DFT results

Ga2AsP [P-4m2, no. 115], 3/3 SL
functional: PET-OMat-S+D3(BJ) (machine-learned potential)
V/N: 21.5 Å3/atom

MgVAsP [P-6m2, no. 187], 2/2 SL
functional: DFT-PBE
density ρ: 4.388 g/cm³
average nearest-neighbour interatomic distance: 2.522 Å
unit-cell parameter a: 3.468 Å
lattice parameter c: 13.17 Å
average distance d_avg from As to the 7 nearest atoms: 2.713 Å
average distance d_avg from P to the 7 nearest atoms: 2.576 Å

YAl2SiGe [P-3m1, no. 164], 2/2 SL
functional: DFT-PBE
remark: doubtful: it includes the strain energy of another functional's geometry
enthalpy of formation: -0.40 eV atom⁻¹

Zr4S4SeTe3 [Cm, no. 8]
functional: PW91
D(E) averaged from about 0.4 eV below to about 0.4 eV above EF: 0.198 states/eV per atom